Calculated properties

| Formula | Case | Functional | Remark | Effective coordination number of Mg | Average bond length of Mg [Å] | Effective coordination number of Hf | Average bond length of Hf [Å] | Effective coordination number of O | Average bond length of O [Å] |
|---|---|---|---|---|---|---|---|---|---|
| tetragonal HfO$_{2}$ in P42/nmc with Mg at 3.12% of the cation sites, compensating O vacancies at 1.56% and non-compensating O vacancies at 1.56% of the O sites | stress-free, one quasi-random Hf31MgO62 cell | r2SCAN+rVV10 | the tetragonal cell is distorted, and is tetragonal only on average | 5.0 | 2.072 | 6.5 | 2.132 | 3.3 | 2.131 |